Simulation summary

Calculations on trigonal strontium iridium oxide (SrIr2O6) in P-31m with r2SCAN+DMFT at 600 K yield a magnetic-ion share of the DMFT DOS at the gap edge where that share is smaller (0 if gapless or if a wide band sets the gap) of 0.00 %.

With r2SCAN, we obtain for tetragonal scandium tungsten oxide (Sc2WO6) in P42/mnm an average volume per atom of 12 Å³ per atom.